Computed values

Crystal	Space group	Theory	Free-carrier plasma frequency [eV]	RMS Fermi velocity [×10⁵ m/s]	ρλ [×10⁻¹⁶ Ω m²]	Plasma frequency along the direction where it is lowest [eV]	Plasma frequency along the direction where it is highest [eV]	ρ_0λ along the best axis [×10⁻¹⁶ Ω m²]
Ni5Pt4Cu4	I4/m, no. 87	r²SCAN	4.09	2.93	12.7	3.96	4.15	12.5
Ni8InSn2	Immm, no. 71	r²SCAN	3.89	3.30	12.0	3.59	4.41	9.40
Hf2B3	Cmcm, no. 63	r²SCAN	4.30	6.02	16.9	3.80	5.11	11.7
Ag4CuCl7	Cm	r2SCAN+U+rVV10	1.19	1.36	55.4	0.29	1.98	22.2
ScCu8In3	R3m	r²SCAN	3.90	6.89	23.2	3.63	4.03	22.1
SrCaNi2	Amm2, no. 38	r²SCAN	3.09	3.99	21.9	2.47	3.68	13.8
Sc2SbTe	P63/mmc, no. 194	r2SCAN+rVV10	3.20	3.97	20.1	2.04	3.64	15.9
La4NSeS2	P2/m	r²SCAN	2.99	4.25	25.4	2.63	3.29	21.8
PuCCl	C2/m, no. 12	r2SCAN+rVV10	0.55	1.53	337	0.03	0.91	135
TiTa5Nb4	P4/mmm, no. 123	r²SCAN	5.77	4.20	6.69	4.01	6.47	5.34
PrRhIn5	P4/mmm, no. 123	r²SCAN	4.88	9.01	19.3	4.12	5.21	17.1
Cu4Au4Zn3	Immm, no. 71	r²SCAN	7.85	11.2	9.13	7.35	8.24	8.06